Simulation summary

When NaFeO2 [P41212] is calculated with GGA-PBEsol, the largest spin moment on one atom is 3.442 μB. In experiments on NaFeO2 (β, Pna21), the ordered moment is 4.2 μB (for Fe, 290 K).